compound	symmetry	case	method	remark	result
the reaction W((CH3)3CN)2* → W((CH3)3CN)* + (CH3)3CN* on Si-terminated tetragonal WSi2(112)	-	-	optB88-vdW//rev-vdW-DF2	the same calculation in rev-vdW-DF2 missed its lab check; a much lower path may exist	activation energy from the adsorbed reactant 1.78 eV
C dangling bond (backed by three Si) with added OH near the interface of SiO2 on the polar faces of 4H-SiC	-	depth 1.0 Å in the 4H-SiC, SiO2 on C-face (000-1), interface 2	DFT-r2SCAN	one site in one model; the site was built around H, so may be tight; a lower structure may be missing; not checked against measurements	passivation reaction energy (negative if exothermic) exchanging atoms with O2 molecules and H2 molecules (Fermi level at mid-gap of 4H-SiC) -2.56 eV; passivation reaction energy (negative if exothermic) from H2O, releasing 1/2 H2 (Fermi level at mid-gap of 4H-SiC) -0.08 eV
near-interface Ge vacancy in a pseudomorphic Si0.75Ge0.25/Si(001) heterostructure	-	Si0.75Ge0.25 side of interface 1, depth 0.7 Å, 4 Si first neighbours	HISS	one site in one model; shallow levels aren't counted; the defect moves or rebonds away from this site; a nearby site is lower; a lower state of another sort isn't counted	preferred charge state in the p-type limit (Fermi level at the Si0.75Ge0.25 VBM) 1 e; thermodynamically stable charge state at E_F = E_CBM in Si0.75Ge0.25 -2 e
(10-14) facet of MgCl2	-	reaction Mg* + 2 Cl* + Hhfac(g) → Mg vacancy + MgCl(hfac)(g) + HCl(g) at a top Mg atom (originally bonded to 5 Cl), periodic surface cell, 1.56 nm² in area	r2SCAN+rVV10	this method missed its lab check on which materials etch	overall reaction energy per removed atom 2.68 eV
clean Pt(111)	-	reaction Hf(NMe2)4 → C8H23HfN4* + H* (by C-H scission; Hf(NMe2)4 = tetrakis(dimethylamido)hafnium) at a full inhibitor layer of trimethoxy(propyl)silane (bound by Si(nPr)(OMe)3 → SiC6H15O3* + ½ H2; 1.8 per nm²), less one molecule per cell,, lateral cell area 1.67 nm², under 10 Pa of gas	transition-state theory on r2SCAN+rVV10	not checked against measurements; assumes that the H is carried off; with estimated vibrations	log10(net TOF / s⁻¹) at 150 °C, without competing reactions 2.7; log10(net TOF / s⁻¹) at 250 °C, without competing reactions 4.0; log10(net TOF / s⁻¹) at 350 °C, without competing reactions 4.0
tetragonal MoSi2	I4/mmm, no. 139	tantalum interstitial	RPBE on r2SCAN geometries	not checked against measurements; may not be converged with the cell's size; it pushes an atom of Mo off its site	solution energy of Ta relative to bulk Ta 7.00 eV
amorphous Al2O3	-	reaction Al-O + HF → Al-F + H-O of one molecule with one Al-O bond, at one 1.79 Å bond picked as typical, with the attacked Al bonded to 4 O, and the leaving O to 3 Al at angles of 125° and 134° to the bond	r2SCAN+rVV10	a learned potential made the glass; the molecule falls apart with no barrier; the attacked bond doesn't fully break	calculated E_g(Γ) of the product cell 4.49 eV
Al(Me-amd)Cl2 adsorbed on Al-terminated RuAl(100)	-	Me-amd: N,N'-dimethylacetamidinate	optB88-vdW//rev-vdW-DF2	the same calculation in rev-vdW-DF2 missed its lab check	ΔE_ads (negative for stable adsorption) -2.45 eV; formation energy referenced to solid Al and gas-phase CH4, NH3, HCl and H2 -1.86 eV
cubic Ir	Fm-3m, no. 225	oxygen interstitial, most stable position, O coordination: 4 Ir, O source: O2(g)	PBEsol on rescaled r2SCAN geometries	the same calculation in r2SCAN missed its lab check on heats of solution	solution energy E_sol excluding zero-point energy 2.39 eV; solution energy with zero-point vibrational energy (ZPVE) evaluated at the r2SCAN level 2.46 eV
an extra Ru atom in amorphous TaB2	-	relaxed from the largest voids, mean over sites	DFT-r2SCAN	a learned potential made the glass	net atomic charge of Ru from Bader analysis, saddle point of the easiest hop -0.51 e; Bader volume of Ru at the transition state of the easiest hop 15.2 Å^3; Ru magmom at the transition state of the easiest hop 0.0 μ_B; nearest-neighbour distance of Ru at the saddle point of the lowest-barrier hop 2.05 Å
reaction in which HOCl in water oxidizes the germanium–silicon bond of the SiGe model cluster GeH2(SiH3)-SiH3	-	3 additional explicit water molecules, 1 M etchant, single-step oxidation	r2SCAN-D4/SMD//B3LYP-D4	this method missed its lab check; ωB97M-V's barriers for Ge and SiGe are far above those from measured etch rates	free energy of activation ΔG_act (25 °C, max. rise from reactants or any prior minimum) 67.2 kJ/mol; log10 of the per-bond transition state theory rate in s⁻¹ at 25 °C in 1 M etchant 1.0
a-InGaZnO4 (low density, 4.75 g/cc)	-	O atom (bonded to 1 In, 1 Ga and 2 Zn; 2.67 Å from the defect) at an O vacancy holding one H (charge +1; as H on metal; the missing O was bonded to 2 In, 1 Ga and 1 Zn; nearest metals Ga at 2.0 Å, In at 2.0 Å, In at 2.5 Å, Zn at 2.8 Å and Zn at 3.5 Å)	HSE06 on r2SCAN geometries	such values missed their lab check; a learned potential made the glass; the sign means little, as η is near 1	nuclear quadrupole coupling constant C_Q of ¹⁷O 2.45 MHz
gaseous TiF3Cl	-	name: chlorotrifluorotitanium	binary-encounter-Bethe (BEB) theory on Hartree-Fock orbitals with an ωB97M-V threshold	not checked against measurements; Hartree-Fock's electronic state may differ from DFT's	total electron impact ionisation cross-section at 200 eV 7.24 Å²; total electron impact ionisation cross-section at 500 eV 4.67 Å²; total electron impact ionisation cross-section at 1000 eV 2.95 Å²
amorphous SiO2 with one OH group to six Si (modelled as Si36O75H6)	-	reaction Si-O + NH3 → Si-NH2 + H-O of one molecule with one Si-O bond, at the bond with the lowest transition state found	r2SCAN on r2SCAN+rVV10 geometries	barely checked against measurements; the glass is a bond-switching model; probably about 0.2 eV too low, to judge by coupled cluster on molecules	barrier height from the molecule's lowest-energy configuration adjacent to the bond 0.78 eV
gaseous triisopropoxoaluminium (Al(OiPr)3)	-	O atom (bonded to C and Al; one of 3 alike), free gas-phase molecule	PBEsol ΔSCF on r2SCAN+rVV10 geometries	its lab check passed, but lacked some of these elements	O 1s ionization potential (IP, relative to vacuum, aligned to one experimental line) 537.04 eV; O 1s CLS relative to O coordinated to 2 H in an isolated H2O molecule -2.86 eV
cubic Al2Ca	Fd-3m, no. 227	Al_Ca-V_Ca pair	DFT-PBEsol	the same calculation in r2SCAN missed its lab check on diffusion in compounds	barrier height for migration 0.99 eV; diffusion activation energy Q, E_f + E_m, stoichiometric composition at 300 °C 3.99 eV